With DFT (LDA), we obtain for MoRh3Al2 in P4/mmm (-1.5% uniaxial strain along [001]) (remark: doubtful: the average over energy may be far from the value at the Fermi level itself, and can even change the other way) a mean density of states in a window of roughly ±0.2 eV centred on EF of 0.361 states/eV per atom.
Calculations on cubic Hf3Pb in Pm-3n with DFT (r2SCAN) yield a mean density of states in a window of roughly ±0.2 eV centred on EF of 1.175 states/eV per atom.
With HISS, we obtain for CoIr3 in I4/mmm a mean density of states in a window of roughly ±0.2 eV centred on EF of 0.457 states/eV per atom, a spin polarisation near the Fermi level of -14.45 % and a largest atomic spin magnetic moment of 2.426 μB.
With LAK, we obtain for tetragonal ScPt5Sb in P4/mmm (+1.2% axial strain in the [100] direction) a mean density of states in a window of roughly ±0.2 eV centred on EF of 0.154 states/eV per atom.